DFT results

Within DFT (LDA), Sc2Ge2Te5 (space group P-3m1) (+1.5% biaxial strain in the (0001) plane, other dimensions held) is found to have a strain energy E_s of 4.058 meV per atom and an average of the two in-plane principal stresses (tension taken as positive) of 1.545 GPa.

hexagonal MnCoSn (space group No. 194) was studied in DFT (LDA), where its net magnetization equals 1.09 Bohr magnetons per atom. When MnCoSn (P63/mmc) is measured, the saturation moment per atom is 0.7 μB (Ni2In type).

Within DFT-r2SCAN, hexagonal MgRh6P4 (space group No. 187) (+2% equibiaxial strain in (0001), other strain components zero) is found to have an average nearest-neighbor distance ⟨d_NN⟩ of 2.447 Å, a shortest Mg nearest-neighbour distance of 2.910 Å and a maximum first-shell bond length around magnesium of 2.964 Å.

VGe2 (space group P6422) (on the lattice of VSi2) was studied in PW91, where its calculated electronic band gap equals 0.00 eV.